We ran harmonic transition-state theory on r²SCAN+rVV10//rev-vdW-DF2 on the CH₃CCCCH₂ + O → CH₃CCCCH + OH reaction with all species adsorbed on Mo(110) (remark: the same calculation in rev-vdW-DF2 missed its lab check on barriers) and found that its log10 of the forward reaction rate per site in s⁻¹ at unit coverages and 200 °C is 1.6, its log10 of the forward reaction rate per site in s⁻¹ at unit coverages and 300 °C is 3.6, its log10 of the forward reaction rate per site in s⁻¹ at unit coverages and 400 °C is 5.0 and its log10 of the reverse rate coefficient in s⁻¹ per surface site at 300 °C, for unit coverages of the reacting species is 6.4. When one NH3 molecule in phosphosilicate glass with one P to eight Si (modelled as Si32P4O74) (at one cell's bottleneck, in a ring of 7 Si and 7 O atoms, centred 2.44 Å from the nearest atom of the undisturbed glass, closest contact H to O 2.03 Å) is calculated with r²SCAN+rVV10 (remark: the glass is a bond-switching model), the jump distance is 3.2 Å, the max net atomic shift over the hop (glass atoms only) is 0.4 Å, the ETS − E(shallower site) for that single hop at coarser settings is 0.22 eV and the Em of that single hop from its lower-energy site (coarser settings) is 0.91 eV. When Co migration by the interstitial mechanism in zinc-blende SiGe (F-43m) (an ordered alloy, path: the lowest for long-range travel, charge +1) is calculated with r2SCAN meta-GGA (remark: not checked against measurements), the diffusion barrier is 0.71 eV. We ran LAK on r²SCAN geometries on an In atom (bonded to 6 O at 2.11 to 2.32 Å) in amorphous In-Ga-Zn-O (In:Ga:Zn = 4:1:1) (sample 4, generated by quenching, no defect introduced) (remark: such values missed their lab check, which had only other elements; a learned potential made the glass) and found that its ¹¹⁵In quadrupolar coupling constant C_Q is -213 MHz. When an O atom (bonded to 2 In and 2 Zn; 2.99 Å from the defect) at an O vacancy holding one H (charge -1; as H on metal; the missing O was bonded to 3 In; nearest metals In at 2.1 Å, In at 2.1 Å, In at 2.3 Å, In at 3.5 Å and Zn at 3.5 Å) in indium zinc oxide (amorphous, 1 In per 5 Zn) is calculated with LAK on r²SCAN geometries (remark: such values missed their lab check; a learned potential made the glass; it may ionize in a larger cell; metals trap two of the electrons, and in HSE06 such forms are almost never as stable as charge +1), the oxygen-17 quadrupolar coupling C_Q is 0.82 MHz. We ran PBE0-D3(BJ) on gaseous SiH3(NHEt) and found that its dipole moment is 1.26 D, its energy of the highest occupied molecular orbital is -6.79 eV, its computed HOMO/LUMO gap, ΔEH-L is 6.56 eV, its zero-point vibrational correction is 282.2 kJ/mol, its S° at T = 298 K is 333 J/(mol K) and its harmonic wavenumber of the most intense infrared absorption is 2161 cm-1. When the gas-phase dissociative ionization e⁻ + AlH3(NCMe) → AlH2(NCMe)⁺ + H + 2 e⁻ (NCMe: acetonitrile) is calculated with CCSD(T)//ωB97X-D3(BJ) (remark: not checked against measurements), the thermodynamic energy threshold E_thr at 0 K is 8.87 eV. When the reaction AlH(N(CH3)2)2* → Al(N(CH3)2)2* + H* on Al-terminated γ-TiAl(110) is calculated with harmonic transition-state theory on rev-vdW-DF2 (remark: this method missed its lab check on barriers), the log10 of the forward rate constant in s⁻¹ at 200 °C is 12.0, the log10 of the forward rate constant in s⁻¹ at 300 °C is 12.4, the log10 of the forward rate constant in s⁻¹ at 400 °C is 12.6, the log10 of the reverse rate coefficient in s⁻¹ per surface site at 300 °C, for unit coverages of the reacting species is 8.6 and the log10 of the reaction probability per incident gas molecule at 300 °C is 0.0. When wurtzite AlN containing 8.33 at.% gadolinium relative to total cations ((0001) thin film under -2% biaxial strain, one quasirandom Al₄₄Gd₄N₄₈ supercell) is calculated with r²SCAN+rVV10 (remark: not checked against measurements), the open-circuit longitudinal sound velocity along the c axis is 9.91 km s⁻¹. We ran GGA-PBEsol on the bcc W(110) / 3 O atoms per nm² / fcc Cu(111) junction (listed from the bottom up, matched at 14:18 surface cells, strained by up to 1.3%, each crystal's close-packed rows turned from the last one's by 6°) (remark: the same calculation in r2SCAN missed its lab check; an idealized interface) and found that its work of separation W_sep at the weakest plane is 2.76 J/m^2. When Ag on Zr's site at the I2 stacking fault on (0001) in Zr (P63/mmc) is calculated with RPBE on r²SCAN geometries (remark: not checked against measurements), the segregation energy at the site closest to the fault plane (negative = bound) is -0.052 eV and the ΔE_seg (most favorable site near the fault, negative = segregation favored) is -0.132 eV. When NbSi2 (P6222) is calculated with RPBE + defect scattering theory (remark: not checked against measurements; this defect holds the excess only above a site fraction of about 7e-04 at 400 °C), the dilute-limit defect resistivity per 1 at.% Si excess, compensated by off-center Si substituting for Nb is 58.6 μΩ-cm. We ran DD-PBE0 on F on O's site in amorphous In-Ga-Zn oxide (In:Ga:Zn = 3:1:1) (at an O site originally bonded to In at 2.03 Å, In at 2.06 Å, In at 2.09 Å, Fermi level at the conduction band minimum, against ½F2 and ½O2) (remark: a learned potential made the glass; not checked against measurements; one site in one model; includes a lasting rearrangement of the glass) and found that its formation energy of the defect in the -1 charge state is 0.60 eV. When D022 VNi₃ ((110) surface orientation, in-plane transport direction orthogonal to [11̄1], no grain boundaries, purely diffuse surface scattering) is calculated with r²SCAN + a Boltzmann size-effect model (remark: not checked against measurements; its bulk resistivity comes from a calculation that missed its lab check), the ρ(295 K) of a square wire, w = h = 5 nm is 39.1 μΩ-cm, the ρ(295 K) of a square wire, w = h = 10 nm is 26.0 μΩ-cm and the ρ(295 K) of a square wire, w = h = 20 nm is 19.4 μΩ-cm. We ran vdW-DF2 on N₂ on a distorted clean cubic TaN(100) surface (molecular adsorption, coverage 0.65 nm⁻²) (remark: the thin slab distorts; the surface is metastable, as it has a lower form) and found that its shortest interfacial N-Ta bond, adsorbate N to substrate Ta is 2.06 Å. We ran B2GP-PLYP-D3(BJ)//ωB97X-D3(BJ) on the gas-phase dissociative electron attachment e⁻ + BMe2(OMe) → BMe(OMe) + CH3⁻ (remark: not checked against measurements) and found that its thermodynamic energy threshold E_thr at 0 K is 4.31 eV. When Ni at the Al position in alpha-alumina (defect charge +1, concentration 1e20 cm⁻³, carrier-phonon scattering not included) is calculated with PBEsol (partly with r²SCAN force constants) + T-matrix and Boltzmann transport (remark: the same calculation in r2SCAN missed its lab check on dopants that give free carriers), the mode-averaged phonon scattering rate at 2 THz due solely to defect-induced mass disorder is 0.12 ns⁻¹, the mode-averaged phonon scattering rate at 3 THz due solely to defect-induced mass disorder is 0.80 ns⁻¹, the mode-averaged phonon scattering rate at 4 THz due solely to defect-induced mass disorder is 3.7 ns⁻¹, the mode-averaged phonon scattering rate at 6 THz due solely to defect-induced mass disorder is 64 ns⁻¹, the mode-averaged phonon scattering rate at 8 THz due solely to defect-induced mass disorder is 70 ns⁻¹ and the mode-averaged phonon scattering rate at 12 THz due solely to defect-induced mass disorder is 31 ns⁻¹. When the gas-phase reaction CoCl2(tmeda) + H2 → CoHCl(tmeda) + HCl (tmeda: tetramethylethylenediamine) is calculated with ωB97M-V, the modulus of the imaginary harmonic frequency of the transition structure is 380 cm-1, the H···H separation in the TS geometry for the bond undergoing cleavage is 1.067 Å, the transition-state Co-Cl bond length (bond being broken) is 3.502 Å, the TS Cl-H bond distance (bond being made) is 1.517 Å and the TS Co-H bond distance (bond being made) is 1.654 Å. We ran ωB97M-V/SMD//B3LYP-D4 on the aqueous-phase F⁻ attack that cleaves the Si–N bond of the SiN_x model cluster Si(NH₂)F₂-N(SiH₃)₂ (explicit solvation by 3 further H2O, 1 mol dm⁻³ etchant, by an associative mechanism) (remark: this method missed its lab check) and found that its E_elec(RC) rel. to isolated reactants is -35.4 kJ/mol, its electronic energy of the first transition state (Si-F bond formation) relative to the separated reactants is -24.4 kJ/mol, its electronic energy change from the separated reactants to the first intermediate (adduct) is -95.1 kJ/mol, its electronic energy of the second transition state relative to the separated reactants (Si-O forms and 2 H transfers) is -35.7 kJ/mol, its Eel(INT2, adduct) − Eel(separated reactants) is -129.1 kJ/mol and its electronic energy change from the separated reactants to transition state 3 (hydrogen transfer) is -67.7 kJ/mol. When a surface Ru atom (bonded to O and 9 Ru, and to C of the adsorbate; 1.0 Å below the adsorbate-free surface's top heavy atom) beside intact adsorbed AlMe3 on Ru(0001), with a quarter layer of O in hcp hollows (2×2) (coverage 0.99 per nm²) is calculated with RPBE ΔSCF on r²SCAN+rVV10 geometries (remark: its lab check passed, but had no case like this; partly dissociated, with a bond stretched by over 18%; at best metastable, as a reacted form is lower), the Ru 3d5/2 BE (vs. EF, one-point calibration to experiment) is 280.07 eV and the XPS chemical shift of Ru 3d5/2 from the substrate component is 0.08 eV. When a vacancy on O's site in ZnInGaO4 (R3m) (ordered model, (1 Ga + 3 In)-coordinated O site, charge +2, no free-carrier scattering, 1e20 defects/cm³, averaged over directions) is calculated with PBEsol (partly with r²SCAN force constants) + T-matrix and Boltzmann transport (remark: the same calculation in r2SCAN missed its lab check on dopants that give free carriers; the defect's scattering is probably a little low; the real, disordered material conducts heat much less well; a lower structure may have been missed; this charge state may not be the stable one), the lattice thermal conductivity at 300 K with a boundary scattering length of 20 nm is 4.71 W/(m·K), the lattice thermal conductivity at 300 K with a boundary scattering length of 100 nm is 7.92 W/(m·K) and the lattice thermal conductivity at 300 K with a boundary scattering length of 1000 nm is 13.4 W/(m·K). We ran HSE06 hybrid DFT on monoclinic (P21/c) ZrO2 with Si on 6.25% of the cation sites and Ti on 6.25% of the cation sites (stress-free, one quasi-random Zr28Si2Ti2O64 cell) (remark: the monoclinic phase is strongly distorted) and found that its mean static k value at fixed strain is 20.3, its lowest principal low-frequency permittivity at constant strain, electronic plus ionic is 17.1, its middle principal static relative permittivity at fixed strain is 21.0 and its largest principal static dielectric constant at fixed strain is 22.9. When an isolated neutral Al–Tc atom pair (lowest of the calculated electronic states) is calculated with scalar-relativistic r²SCAN, the E(HOMO) at a distance of 1.8 Å is -4.23 eV, the E(HOMO) at a distance of 2 Å is -4.45 eV and the E(HOMO) at a distance of 2.2 Å is -4.41 eV. When an interfacial Si dangling bond (O₂Si back-bonds) at the Si(110)/SiO₂ interface (1.4 Å into the amorphous SiO2 from interface 1, total charge 0, reaction: Si• + HCl → Si-Cl + H) is calculated with HISS (remark: one path at one site in one model; not checked against measurements), the forward barrier height is 0.79 eV, the reverse energy barrier is 0.91 eV and the reaction energy, ΔE is -0.12 eV. We ran ωB97X-D3(BJ) on gaseous Ga(O)H⁻ (doublet, anion of: hydridooxogallium) and found that its ZPE correction is 0.175 eV. When CH3CHCHC adsorbed on Ru/Si-terminated CsCl-type RuSi(110) is calculated with optB88-vdW//rev-vdW-DF2 (remark: the same calculation in rev-vdW-DF2 missed its lab check), the formation energy relative to CH₄(g) and H₂(g) is 3.73 eV. We ran r²SCAN+rVV10 on the reaction Hf* + PMe3(g) → Hf(PMe3)* at a top Hf atom (originally bonded to already come out onto the surface, 6.3 Å from its site, and has 6 F) on fluorinated monoclinic HfO2(-111), with 18.3 F per nm² (in a rebuilt form of the surface, 1.31 nm² cell) (remark: not checked against measurements; a state may be metastable; the surface has many rebuilt forms, and lower ones may exist; the surface is metastable, as it has a lower form) and found that its ΔE of ligand uptake is -1.79 eV. When the reaction Ti-O + H2O → Ti-OH + H-O of one molecule with one Ti-O bond in amorphous TiO2 (at one 1.88 Å bond picked for a low transition state, with the attacked Ti bonded to 5 O, and the leaving O to 3 Ti at angles of 101° and 127° to the bond) is calculated with r²SCAN+rVV10 (remark: this method missed its lab check on reaction energies; a learned potential made the glass; other bonds change too; the search is unsure in glasses with a metal; the attacked bond doesn't fully break), the product-state energy with the free molecule plus empty glass as the zero of energy (negative = more stable) is -0.62 eV. When O migration by the interstitial mechanism in Co (Fm-3m) (ferromagnetic, under 1 bar of O2, as if the solution stayed dilute and no compound formed) is calculated with PBEsol + harmonic transition-state theory on rescaled RPBE geometries and vibrations (remark: the same calculation in RPBE missed its lab check on diffusivities), the common logarithm of the permeability coefficient in atoms per metre per second at 800 °C is 14.6. We ran rev-vdW-DF2 on the reaction Mo(N(CH3)2)N* → MoN* + N(CH3)2* on Mo/N-terminated β-Mo2N(001) (remark: this method puts whole depositions too far uphill) and found that its energy of reaction with all species adsorbed separately is 0.76 eV. When the capture of a free electron by vapor-phase Fe(C₄H₆)(CO)₂ with dissociation to Fe(C₄H₆)(CO)⁻ + CO (ligand: butadiene) is calculated with r²SCAN-D4//ωB97X-D3(BJ) (remark: not checked against measurements; a ground state's spin is unsure), the thermodynamic energy threshold E_thr at 0 K is 0.58 eV. When a free-standing (001) film of 6 cation layers cut from tetragonal (P42/nmc) ZrO2 (indexed on a 3.6 × 3.6 × 5.2 Å cell, with 2 HCl taken up on each face per 26 Å² cell) is calculated with HSE06 on r²SCAN+rVV10 geometries (remark: not checked against measurements; sensitive to the arrangement of H), the vacuum-level difference ΔE_vac between the two sides (absolute value) is 0.00 eV and the ionization potential change ΔI compared with the bare slab (bulk valence band top to vacuum level, both faces averaged) is 1.13 eV.